Compound	Space group	System	Method	Remark	Result
isolated Fe adatom on clean m-HfO$_{2}$($\bar{1}$11)	-	-	r2SCAN+rVV10	the adatom is metastable, as it's lower once it enters or rearranges the surface; functionals disagree on its spin	shortest distance to an O atom at the most stable adsorption site 1.94 Å; height above the topmost atom of the clean surface at the most stable adsorption site 0.68 Å; QTAIM (Bader) charge at the minimum-energy site 0.35 e; adatom local spin magnetic moment, magnitude, by Hirshfeld analysis at the energetically most favorable site 3.72 μB
cadmium sulfide	No. 186	wurtzite-type, sheared along [1$\bar{1}$00] on (0001) with the remaining stresses relaxed to zero	r²SCAN	-	G (small strain) 14.9 GPa
amorphous indium silicon oxide (In:Si = 14:1 in atomic ratio) with interstitial hydrogen	-	sample #5 (152 atoms), Fermi level at the CBM, relative to ½H$_{2}$	DD-PBE0	a learned potential made the glass; not checked against measurements; includes a lasting rearrangement of the glass	defect formation energy at the lowest-energy site (q = -1, OH beside two trapped electrons) 0.16 eV
ScF$_{3}$(100) surface at a six-coordinate site	-	ligand transfer F* + SiCl2(CH3)2 → Cl* + SiFCl(CH3)2, which hands Cl to a top Sc atom (originally bonded to 6 F), 1.62 nm² surface cell	r2SCAN+rVV10	not checked against measurements; other bonds change too	ΔE$_{r}$ from the lowest-energy bound state found to the separated products 1.18 eV
decomposition of surface-bound CH$_{3}$NCH to surface-bound CH$_{2}$NCH and H on Si-terminated IrSi(011) (b < a < c) bearing an Si precoverage of 7.6 per nm²	-	surface cell area 1.57 nm²	optB88-vdW//rev-vdW-DF2	not checked against measurements	energy change of the surface reaction, each species adsorbed on its own 0.30 eV
amorphous multicomponent oxide with In, Ga and Zn cations in a mole ratio of 1:3:6	-	Zn atom (bonded to 4 O; 3.02 Å from the defect) at interstitial H (charge +1; as a hydroxyl; nearest metals Zn at 2.5 Å, Ga at 2.7 Å, In at 2.8 Å, Zn at 3.0 Å and Zn at 3.1 Å)	r²SCAN	not checked against measurements; a learned potential made the glass; without the cell's charged background, about 0.2 eV higher per unit of positive charge; with the core hole its sign may differ	initial-state contribution to the Zn 1s binding energy shift from the average over Zn atoms in the defect-free film 0.28 eV; change in the atom's initial-state Zn 1s binding energy on introducing the defect -0.16 eV
dissociation of adsorbed HCO into adsorbed CO and H on Rh(100)	-	-	harmonic transition-state theory on r2SCAN+rVV10//rev-vdW-DF2	the same calculation in rev-vdW-DF2 missed its lab check on barriers	log10 of the rate constant of the forward reaction in s⁻¹ at 200 °C 9.8; log10 of the rate constant of the forward reaction in s⁻¹ at 300 °C 10.5; log10 of the rate constant of the forward reaction in s⁻¹ at 400 °C 11.0; 300 °C reverse rate constant per site at unit coverages, log10(k/s⁻¹) 2.5
alpha-quartz SiO2	P3221	Hf on Si's site next to interstitial Cu, charge +2, spin 1/2, about C1 symmetry, nucleus: O with 2 Si at 1.65 to 1.66 Å and 1 Cu at 2.24 Å, 2.24 Å from the atom with the most spin	r2SCAN on HSE06 geometries	in a test radical the isotropic part was over 25% off the all-electron value	isotropic ¹⁷O HFCC -21.8 MHz; anisotropic part b of the ¹⁷O hyperfine interaction (A∥ = a$_{iso}$ + 2b) -7.58 MHz